Simulation summary

K3NaMg2Ge2O8 (space group Pca21, #29)
functional: hybrid DFT (HSE06)
calculated least direct gap: 5.50 eV

Y3CN (space group Imm2)
functional: DFT (r2SCAN)
net magnetic moment: 0.00 μB/atom